Calculated properties

Q: What does PET-MAD-S 1.6 (machine-learned potential) give for intermetallic SrCaAgMg (space group Pm, no. 6) (periodic 1/1 multilayer)?
A: The volume is 33 Å³/atom.

Task: estimate the revTPSS result for RbSScSe (space group Pm, no. 6) (periodic 1/1 multilayer) (remark: doubtful: it includes the strain energy of another functional's geometry).
Answer: formation energy -1.7 eV/atom